DFT results

With r2SCAN meta-GGA, we obtain for UNi5 in F-43m (+3% biaxial strain in the (001) plane, other dimensions held) a mean NN distance of 2.520 Å, a shortest U–X distance (X in the first shell) of 2.796 Å and a longest center-to-vertex distance in the U coordination polyhedron of 2.958 Å.
Calculations on GdY3Cu2O8 in Amm2 (+2% uniaxial strain along [010], other dimensions held) with DFT (PBEsol) yield a mean NN distance of 2.110 Å, a shortest O–X distance (X in the first shell) of 1.933 Å and a longest center-to-vertex distance in the O coordination polyhedron of 2.264 Å.
Calculations on Mg2HfPb in P4/mmm, tetragonal ([100]–[001] shear strain: +6.75%) with r2SCAN meta-GGA yield a mean NN distance of 3.037 Å, a shortest Mg–X distance (X in the first shell) of 3.037 Å and a longest center-to-vertex distance in the Mg coordination polyhedron of 3.249 Å.
With HSE06 hybrid DFT, we obtain for SnGe3Si6 in Imm2 (+0.75% shear strain between [001] and [010]) a mean NN distance of 2.405 Å, a shortest Ge–X distance (X in the first shell) of 2.399 Å and a longest center-to-vertex distance in the Ge coordination polyhedron of 2.580 Å.